Mn2PtAl (Cmcm)
functional: r2SCAN
volume: 14.3 Å³ per atom

MgPt₃O₄ (2 0 1) surface (No. 65)
functional: r2SCAN
work function: 5.05 eV

BaCaPd₂O₅ (No. 4)
functional: PET-MAD, harmonic, on a structure that the potential relaxed and DFT didn't
lowest optical phonon at Γ (negative if imaginary) by a learned potential: 15 cm⁻¹
highest phonon at Γ without the LO shift by a learned potential: 625 cm⁻¹
lowest phonon among the waves that double the cell (negative if imaginary) by a learned potential: 7 cm⁻¹
most imaginary phonon (negative, or 0 if there is none) by a learned potential: 0 cm⁻¹
top of the phonon spectrum by a learned potential: 642 cm⁻¹
mean phonon frequency by a learned potential: 303 cm⁻¹

Cr₂Ga (No. 164)
functional: r²SCAN+rVV10
volume: 13.4 Å³ per atom